Simulation summary

Within DFT (r2SCAN), orthorhombic Pt3La2Si in Pmc2_1 is found to have a shear modulus of 29 GPa and an elastic modulus (E) of 80 GPa. rhombohedral NiZnO2 in R-3m (temperature: 300) was studied in r²SCAN+U, where its four-phonon scattering fraction for heat-carrying modes at 300 K from the Boltzmann transport equation with r2SCAN+U equals 10.8 % and its phonon mean free path at 50% cumulative lattice thermal conductivity at 300 K (BTE, r2SCAN+U) equals 33.6 nm. rhombohedral InZnAsSe in R3m (start: HSE06) was studied in G0W0 from HSE06, where its min. E_g^dir (G0W0, HSE06 start) equals 1.39 eV and its minimum direct gap minus fundamental gap (G0W0 on HSE06) equals 0.00 eV. Within r²SCAN+rVV10, a (0001) slab of rhombohedral Zr2PS2 in R-3m is found to have a work function Φ of 5.59 eV. Within DFT (r2SCAN), TlFeSe2 in C2/m is found to have a formation energy of -0.49 eV per atom. Within hybrid DFT (HSE06), monoclinic Mg6Se5S in C2/m is found to have a net magnetic moment μ of 0.00 μ_B/atom. tetragonal Ga5Ti2Zr in I4/mmm was studied in r²SCAN+rVV10, where its bulk modulus equals 120 GPa. Within DFT (r2SCAN), triclinic Sn7CoZn8Cu16Se24S8 in P1 (remark: the magnetic order is undecided) is found to have a maximum local magnetic moment of 2.12 μB, a net magnetization of 0.01 T, a Fermi-level spin polarization magnitude of 45 % and an energy gain of the FM state over the most stable alternative spin configuration of 4 meV per magnetic atom. Within DFT (r2SCAN), tetragonal Pt8Mn in I4/mmm is found to have a mean atomic volume of 15.1 A^3/atom. Within DFT (r2SCAN), dilute-limit Ti incorporation in trigonal W2C in P-31m is found to have a dissolution energy of titanium of -2.00 eV, a solution enthalpy ΔH_sol of Ti at the solid solubility limit of -0.27 eV and a lattice volume change per dissolved titanium atom of -0.3 Å3. PdBr2F in Immm was studied in HSE06+D3, where its D_calc equals 5.58 g/cm^3 and its decomposition energy (negative if stable) equals 68 meV per atom. PuCo2B2 in I4/mmm was studied in DFT (r2SCAN), where its maximum local magnetic moment equals 4.69 μB, its net magnetization equals 0.98 T and its Fermi-level spin polarization magnitude equals 47 %.